1. CdCN2 in R-3m: r²SCAN electronic permittivity 4.15
2. strontium lanthanum titanium oxide (SrLa4Ti4O15) in P-3c1: r²SCAN electronic permittivity 5.52, lowest optical vibration at Γ 46 cm⁻¹, highest vibration at Γ, with the longitudinal shift 784 cm⁻¹, mean frequency of the polar vibrations 122 cm⁻¹
3. rutile-type ZrO2 in P4_2/mnm: GGA-PBEsol electronic permittivity 5.15, lowest optical vibration at Γ 113 cm⁻¹, highest vibration at Γ, with the longitudinal shift 767 cm⁻¹, largest principal Born charge of Zr 6.51 e, largest principal refractive index 2.36; vs experimental value: ZrO2 (phase not stated): electronic permittivity 4.8 (refractive index squared)
4. SrI2 in Fm-3m: r²SCAN electronic permittivity 3.65